We ran HSE06 ΔSCF on r²SCAN geometries on an O atom (neighbours Zn at 1.83 Å (which has 3 O), Zn at 1.86 Å (4 O), Zn at 1.91 Å (4 O); 2.89 Å from the defect) at an O vacancy (charge +2; the missing O was bonded to 1 In, 1 Ga and 1 Zn; nearest metals Zn at 2.2 Å, Ga at 3.0 Å, Zn at 3.4 Å, In at 3.4 Å and Zn at 3.4 Å) in low-density amorphous InGaZnO4 (5.24 g/cm³) (remark: not checked against measurements; a learned potential made the glass; the structure isn't a minimum in HSE06; includes a lasting rearrangement of the glass; without the cell's charged background, about 0.2 eV higher per unit of positive charge) and found that its XPS chemical shift ΔE_b of the O 1s level relative to its mean in the defect-free film is -1.07 eV.